Calculated properties

Formula & Space group & Case & Theory & Result \\
\hline
YAgPb2S4 & P2/m & - & DFT (LDA) & B$_{0}$ 76 GPa \\
Al$_{3}$P$_{2}$As & #119 & at a pressure of 3 GPa & DFT-r2SCAN & lattice parameter along the a axis 3.875 Å; unit-cell edge length c 16.43 Å; mass density 2.932 g/cm3; mean nearest-neighbour distance 2.364 Å; minimum first-shell coordination distance d$_{min}$ of Al 2.354 Å; longest Al–X distance (X = first-shell neighbor) 2.410 Å \\